Within GGA-PBEsol, a neutral N interstitial in Ca2Cu3AlGe4 in P-4m2 (30-atom cell) is found to have a N(E) within ~0.4 eV of E<sub>F</sub> of 0.278 states/eV per atom. Within WC, a neutral Se antisite on the Mo site (site 1 of 2) in a sheet of WMo<sub>2</sub>Se<sub>6</sub> (27-atom cell) is found to have a CBM depth below vacuum of 4.71 eV. Within r²SCAN, a neutral F interstitial in trigonal BaOsBiO<sub>6</sub> in P312, trigonal (27-atom cell) is found to have a max. displacement of host atoms of 0.486 Å. A (101) film of Pd<sub>4</sub>Si (about 9 Å thick) was studied in r²SCAN, where its N(E) within ~0.2 eV of E<sub>F</sub> equals 0.402 states/eV per atom.